| Compound | Space group | Case | Functional | Density of states within about 0.4 eV of the Fermi energy [states/eV per atom] |
|---|---|---|---|---|
| Sc₄CuTe | P2₁/m | S_Te, 1/4 substitution | DFT-LDA | 1.149 |
| Pt2Te3 | R-3m | - | DFT (PBEsol) | 0.317 |
| α-Ti | - | Ni_Ti, 1/36 substitution | DFT (r2SCAN) | 1.158 |
| Ba₂Ir₃O₉ | I23 | Sr_Ba, 1/4 substitution | BEEF-vdW | 0.645 |
| Ta₇Mo | Cmmm | Hf_Ta (next to 8 Ta), 14.3% Hf doping | r2SCAN+SOC | 1.163 |
| SrRhPF | P4/nmm | Ga substituting for Rh, 1 in 8 | hybrid DFT (HSE06) | 0.251 |
| Hf₄ZrC₄N | R3m | - | r2SCAN+SOC | 0.141 |
| D022 TaAl₃ | I4/mmm | La_Ta, 1/9 substitution | WC | 0.238 |
| MoWRh₄ | P1̄ | - | r2SCAN+SOC | 0.719 |
| V₂CS₂ | R3̄m | As_S, 1/14 substitution | vdW-DF3-opt1 | 0.382 |
| Yb₃Pd₄ | R3̄ | - | HSE12 | 0.299 |
| Sr₂AgZn | P4/mmm | - | HISS | 0.641 |